| crystal | symmetry | system | method | remark | result |
|---|---|---|---|---|---|
| gaseous Ge(O)H2 | - | name: dihydridooxogermanium | ωB97X-D3(BJ) | - | Hirshfeld charge on the Ge atom 0.52 e; Hirshfeld charge on the O atom -0.45 e; Hirshfeld charge on each H atom -0.03 e |
| amorphous WO3 with 4.1 × 10¹⁴ OH/cm² (model of W native oxide) | - | reaction Ru(tmm)(CO)3 → Ru(tmm)(CO)2* + CO (Ru(tmm)(CO)3 = tricarbonyl(trimethylenemethane)ruthenium) at a full inhibitor layer of trimethoxy(propyl)silane (bound by Si(nPr)(OMe)3 + H* → SiC5H13O2* + CH4O; 2.0 per nm²), A = 1.46 nm², P = 10 Pa | transition-state theory on optB88-vdW//r2SCAN+rVV10 | not checked against measurements; an unconfirmed saddle; one patch of a glass that a learned potential made; with estimated vibrations | log10 of the net rate per site in s⁻¹, ignoring competing reactions (150 °C) -17.4; log10 of the net rate per site in s⁻¹, ignoring competing reactions (250 °C) -14.2; log10 of the net rate per site in s⁻¹, ignoring competing reactions (350 °C) -12.0 |
| the aqueous cleavage of the Si-Si bond of SiH2(OH)-SiH2CH3 (a cluster model of carbon-doped silicon) by F⁻ | - | 3 further explicit waters, etchant at 1 mol/L, an alternative to the lowest path found, associative path | PBE0-D3(BJ)/SMD//B3LYP-D4 | this method missed its lab check; rough, as a constrained structure stands in for a saddle | Gibbs energy barrier at 25 °C (largest rise from the reactants or any minimum reached first) 96.8 kJ/mol |
| polar Pca2₁ phase of HfO2 with 3.12 cat.% Mn and compensating vacancies on 1.56% of O sites | - | zero stress, one Hf31MnO63 special quasirandom structure (SQS) | r2SCAN+rVV10 | - | mean Born effective charge of Mn 2.45 e; mean Born effective charge of Hf 5.18 e; mean Born effective charge of O -2.59 e |
| freestanding (011)-oriented Hf0.5Zr0.5O2 thin film 7 cation layers thick, cut from the ferroelectric orthorhombic Pca2_1 phase | - | Ps along c, interleaved Hf and Zr atomic layers, nothing adsorbed | r2SCAN+rVV10 | not checked against measurements; it may have no barrier to the lower form; only metastable | spacing between cation layers 1 and 2 (counted from the polarization's positive face) 1.346 Å; spacing between cation layers 2 and 3 (counted from the polarization's positive face) 2.045 Å; spacing between cation layers 3 and 4 (counted from the polarization's positive face) 1.736 Å; spacing between cation layers 4 and 5 (counted from the polarization's positive face) 1.772 Å; spacing between cation layers 5 and 6 (counted from the polarization's positive face) 1.926 Å; spacing between cation layers 6 and 7 (counted from the polarization's positive face) 1.522 Å |
| amorphous InGaZnO4 (cooled at 3 K/ps) | - | O atom (bonded to 1 In, 1 Ga and 1 Zn at 1.79 to 2.15 Å), defect-free, quenched sample 5 | r2SCAN with semicore states | such values missed their lab check; a learned potential made the glass | quadrupole coupling C_Q of ¹⁷O 5.48 MHz |
| boron diffusion from below toward the Mo(110) surface | - | boron at 1.8 atoms per nm², moving from its lowest energy minimum at depths of 2.15 to 4.3 Å to its lowest at depths up to 2.15 Å | rev-vdW-DF2 | not checked against measurements | overall barrier (without zero-point energy) 0.92 eV; zero-point correction to the barrier -0.07 eV; rate prefactor (300 °C) 1.7e+13 s⁻¹ |
| HF2⁻ attack on SiH2(SiH3)–Br (molecular model of silicon after a halogen etch) in water with rupture of the Si–Br bond | - | with 3 extra explicit water molecules and 1 M etchant, via an associative route | r2SCAN-D4/SMD//B3LYP-D4 | this method missed its lab check | Gibbs energy of the reactant complex relative to the separated reactants (25 °C) 30.5 kJ/mol; Gibbs energy of the intermediate relative to the separated reactants (adduct, 25 °C) -22.7 kJ/mol; Gibbs energy of the second transition state relative to the separated reactants (Si-O forms and Si-Br breaks, 25 °C) -1.7 kJ/mol; Gibbs energy of the product complex relative to the separated reactants (25 °C) -37.6 kJ/mol |
| S replacing Cu at the (101)[010] STGB in θ-CuAl2 | - | Cu substitutional site, 1.7 Å off the boundary plane, 1 solute/0.92 nm² | r2SCAN meta-GGA | not checked against measurements; a lower structure of the clean boundary exists; the solute relaxes over 1 Å off that site | segregation energy from a substitutional site in bulk CuAl2 (negative if bound) -0.55 eV |
| aqueous species Fe(OH)(H2O)5⁺ | - | high-spin octahedral, S = 2 | ωB97M-V/SMD//B3LYP-D4 with no outer waters | - | Wiberg bond order from Fe to hydroxide 0.38; lowest Wiberg bond order from Fe to water 0.12; highest Wiberg bond order from Fe to water 0.14 |
| aqueous conversion of [CoCl(OH)(H2O)4]⁺ (octahedral, singlet) to [CoCl(OH)(H2O)4]⁺ (octahedral, quintet) | - | - | r2SCAN-D4/SMD//B3LYP-D4 with no outer waters | not checked against measurements; a closed shell was kept, though an open one is lower; a species may have a lower form | standard Gibbs energy change at 25 °C -0.9 kJ/mol |
| H2* dissociation into 2 H* on the Si-terminated IrSi(011) surface (lattice parameters b < a < c) | - | - | harmonic transition-state theory on r2SCAN+rVV10//rev-vdW-DF2 | the same calculation in rev-vdW-DF2 missed its lab check on barriers; the saddle is mainly another motion than the bond's breaking | log10 of the forward rate constant in s⁻¹ (200 °C) 6.6; log10 of the forward rate constant in s⁻¹ (300 °C) 7.3; log10 of the forward rate constant in s⁻¹ (400 °C) 7.8; log10 of the backward rate constant in s⁻¹ (300 °C, per site at unit coverages) 1.6; log10 of the reaction probability per collision from the gas (300 °C) -4.3 |
| indium phosphide | F-43m | stretched along [221], otherwise unconstrained | r2SCAN meta-GGA | - | transverse strain (perpendicular to the load and to [1-10], at 1% tensile strain) -0.4 %; transverse strain (perpendicular to the load and to [1-10], at 2.5% tensile strain) -1.1 %; transverse strain (perpendicular to the load and to [1-10], at 5% tensile strain) -2.1 %; transverse strain (perpendicular to the load and to [1-10], at 7.5% tensile strain) -3.3 %; transverse strain (perpendicular to the load and to [1-10], at 10% tensile strain) -4.4 %; transverse strain (perpendicular to the load and to [1-10], at 12.5% tensile strain) -5.6 % |
| aqueous SiH(SiH3)2-H + HF2⁻ reaction (Si-H cleavage, Si cluster model) | - | with 4 extra explicit water molecules and 1 M etchant, via an associative route | ωB97M-V/SMD//B3LYP-D4 | this method missed its lab check | gas-phase electronic part of the Gibbs energy barrier at 25 °C -17.2 kJ/mol; continuum solvation part of the Gibbs energy barrier at 25 °C 44.4 kJ/mol; zero-point part of the Gibbs energy barrier at 25 °C 2.0 kJ/mol; thermal enthalpy part of the Gibbs energy barrier at 25 °C 0.9 kJ/mol; entropic (-TΔS) part of the Gibbs energy barrier at 25 °C 49.0 kJ/mol |
| rutile tin dioxide | - | Na interstitial | HSE06 hybrid DFT | - | distance from the Na atom to its nearest neighbour, O (charge +1) 2.02 Å |
| aqueous cleavage of the Ge-Si bond of GeH-Si at a corner of a ten-atom cage cut from silicon and capped with H, as on a (111) face, with Si elsewhere (a cluster model of SiGe) by OH⁻ | - | reactants plus 3 explicit H2O, etchant conc. 1 M, direct non-adduct route | LC-ωPBE-D3(BJ)/SMD//B3LYP-D4 | this method missed its lab check; ωB97M-V's barriers for Ge and SiGe are far above those from measured etch rates | Gibbs energy barrier at 25 °C (largest rise from the reactants or any minimum reached first) 146.9 kJ/mol; log10 of the Eyring rate per bond in s⁻¹ (25 °C, 1 mol/L of etchant) -12.9 |